r²SCAN+rVV10 gives the calcium uranium arsenide CaUAs₂ in R-3m an electron DOS mass m_de of 3.9 mₑ, a conduction band effective density of states N_c at 300 K of 2e+20 per cm³, a spacing of the two lowest conduction bands in the spin channel of the CBM of 0.00 eV, a hole mass of 3.2 mₑ, an effective hole mass for density of states calculations of 4.7 mₑ and an effective valence band density of states (300 K) of 2.6e+20 per cm³.